DFT results

| Crystal | Space group | Theory | Remark | Highest zone-center phonon frequency [cm⁻¹] |
|---|---|---|---|---|
| monoclinic HfSc₂MgN₄ | P2/m | PET-MAD-S 1.6 (machine-learned potential) | without LO-TO splitting | 681 |